1. trigonal BaZnO2 (P3121): r2SCAN incompressibility 93 GPa
2. tetragonal Rb3FeCl5 (I422): r2SCAN+U+rVV10 (remark: the magnetic order is undecided) maximum local moment m_max 3.48 Bohr magnetons, saturation magnetization 0.00 T, energetic preference for ferromagnetism over the lowest-lying alternative ordering 0.0 meV per magnetic atom
3. tetragonal RhO (P42/mmc): r2SCAN (remark: the magnetic order is undecided) maximum local moment m_max 0.12 Bohr magnetons, saturation magnetization 0.08 T, absolute DOS spin polarization at E_F 6 %, energetic preference for ferromagnetism over the lowest-lying alternative ordering 0.7 meV per magnetic atom
4. rhombohedral RbCrO2 (R-3m), start: HSE06: G0W0@HSE06 HSE06+G0W0 band gap 4.36 eV, minimum spin-conserving direct band gap (HSE06+G0W0) 5.16 eV, spin splitting of the conduction band edge (HSE06+G0W0) 0.68 eV, VBM spin splitting (G0W0, HSE06 starting point) 1.50 eV
5. tetragonal BaMnPdAs2 (P4/mmm): PBE calculated density 6.56 g/cc, formation energy with respect to competing phases 39 meV atom⁻¹, E_coh 3.77 eV per atom, D(E_F) 0.40 per eV per atom
6. rhombohedral Pr2(O2)3 (R-3c): HSE06 (remark: 4f levels left out) calculated band gap E_g 5.65 eV
7. ScNbGe (P4/nmm), temperature: 1600: PET-OMat, by classical dynamics at 300 K linear thermal expansion coefficient at room temperature from molecular dynamics with a universal interatomic potential 10.8 ×10⁻⁶ K⁻¹
8. tetragonal CuMnF4 (I4/mcm): r2SCAN+U enthalpy of formation -2.40 eV per atom